First-principles data

* tetragonal LaC2 (I4/mmm), (001) surface, 6.5 Å film: DFT-PBEsol DOS within ~0.2 eV of E<sub>F</sub> 0.321 states/eV per atom
* rhombohedral Cd1 Cl2 (R-3m), nanosheet, 3-layer stack: DFT-PBE ionization energy 7.96 eV
* hexagonal Cr3 Ge2 (P-6m2), Si<sub>Ge</sub> defect (3-fold site), 1 out of 12: DFT-PBEsol ΔE<sub>sub</sub> -0.46 eV
* tetragonal Al1 In1 N2 (I-42d): DFT-PBEsol length of lattice vector a 4.700 angstrom, c 9.206 angstrom, density ρ 5.547 g/cm3, average nearest-neighbour interatomic distance 1.965 angstrom, shortest interatomic distance d<sub>min</sub> 1.900 angstrom
* monoclinic O5 Ta1 V1(010) slab (P2<sub>1</sub>/m), 3.7 Å thick layer: PBE+U (remark: doubtful: it includes the strain energy of another functional's geometry) surface energy γ 0.52 J m-2
* Li2MnCoAs2 (P-4m2), (001) surface, 6.2 Å film: MACE-MPA-0 (machine-learned potential) surface energy γ 0.32 J m-2
* orthorhombic Al5 N1 P4(100) slab (Imm2), 7.5 Å thick layer: PBE+D3(BJ) (remark: doubtful: it includes the strain energy of another functional's geometry) surface energy γ 1.09 J m-2
* C1 Nb2, film with its surfaces parallel to the (10-10) planes, t ≈ 8 Å, outermost Nb atoms replaced with Ta: DFT (LDA) DOS within ~0.2 eV of E<sub>F</sub> 0.932 states/eV per atom
* PbSnSSe (R3m), neutral S-on-Se antisite, 28-atom cell, from the pure elements: DFT-PBE energy of formation 0.06 eV
* HfVS4 (P2/m): PBE+D3(BJ) DOS within ~0.2 eV of E<sub>F</sub> 0.455 states/eV per atom, spin polarization around the Fermi energy 85.32 %, maximum local spin moment 1.034 Bohr magnetons
* Au6InSn (P4/mmm): DFT-PBEsol density ρ 16.14 g/cm3, average nearest-neighbour interatomic distance 2.939 angstrom, avg. distance from Au to its 12 NNs 2.953 angstrom
* AlCu2InO4 (P-3m1), neutral Cu vacancy, 32-atom cell: DFT-r2SCAN total spin moment m<sub>s</sub> of the cell 1 Bohr magnetons, maximum local spin moment 0.155 Bohr magnetons
* monoclinic Co1 Ge2 Pd3 Si2 (Pm): LAK (remark: doubtful: it includes the strain energy of another functional's geometry) enthalpy of formation -0.21 eV atom⁻¹
* Bi1 Na3, film with its surfaces parallel to the (10-10) planes, t ≈ 9 Å, outermost Na atoms replaced with Li: DFT-PBEsol ionization energy 3.42 eV
* tetragonal Hf1 N2 Zr1(110) slab (P4/mmm), 9.1 Å thick layer: DFT-PBE DOS within ~0.2 eV of E<sub>F</sub> 0.434 states/eV per atom
* BAs (P63/mmc), sheet, 1 layer: DFT-PBE ionization energy 4.80 eV